Simulation summary

When the reaction [C5H14NSi]* + Al(iBu)3 → iBu* + [C5H14NSi]Al(iBu)2* (Al(iBu)3 = triisobutylaluminium) at a full inhibitor layer of (dimethylamino)trimethylsilane (bound by SiMe3(NMe2) → SiC5H14N* + ½ H2; 2.0 per nm²) on bare W(110) surface (1.48 nm² surface unit cell, gas-phase pressure of 10 Pa) is calculated with transition-state theory on optB88-vdW//r²SCAN+rVV10 (remark: not checked against measurements; the product can fall back, so it assumes a further step that takes 1 s; with estimated vibrations), the log10 of the net turnover frequency in s⁻¹ at 150 °C, neglecting competing reactions is -24.3, the log10 of the net turnover frequency in s⁻¹ at 250 °C, neglecting competing reactions is -20.8 and the log10 of the net turnover frequency in s⁻¹ at 350 °C, neglecting competing reactions is -19.9.
When the reaction [C5H7O2]* + Zr(NMe2)4 → NMe2* + [C5H7O2]Zr(NMe2)3* (Zr(NMe2)4 = tetrakis(dimethylamido)zirconium) at a full inhibitor layer of acetylacetone (enol) (bound by Hacac → C5H7O2* + ½ H2; 3.4 per nm²), less one molecule per cell, on pristine (100) surface of TiN (1.78 nm² surface unit cell, gas-phase pressure of 10 Pa) is calculated with transition-state theory on optB88-vdW//r²SCAN+rVV10 (remark: not checked against measurements; from a constrained structure, not a true saddle; other bonds change too; the top may be a constrained point on the way into the layer; with estimated vibrations), the decadic logarithm of the reverse reaction rate constant, k in s⁻¹, at 250 °C is 0.2.
We ran transition-state theory on rev-vdW-DF2//r²SCAN+rVV10 on HfCl4 adsorbed on a full inhibitor layer of butanethiol (bound by BuSH → C4H9S* + ½ H2; 5.7 per nm²), less one molecule per cell, on (2×2)-O/Ru(0001) with 1/4 ML of O at hcp sites (1.76 nm² surface unit cell, gas-phase pressure of 10 Pa) (remark: not checked against measurements; the reference layer relaxed to a lower form; with estimated vibrations) and found that its log10 θ_eq of the intact molecule at 250 °C, neglecting reactions is -10.2.
We ran rev-vdW-DF2//r²SCAN+rVV10 on the reaction [C3H4F3S]* + HfCl4 → Cl* + [C3H4F3S]HfCl3 at a full inhibitor layer of CF3C2H4SH (bound by CF3C2H4SH + OH* → C3H4SF3* + H2O; 3.3 per nm²) on amorphous HfO2 with 6.7 OH per nm² (1.19 nm² cell) (remark: not checked against measurements; in the adsorbed product the ligand only bridges to the surface; one patch of a glass that a learned potential made) and found that its energy of the adsorbed products relative to the separated reactants is -0.86 eV.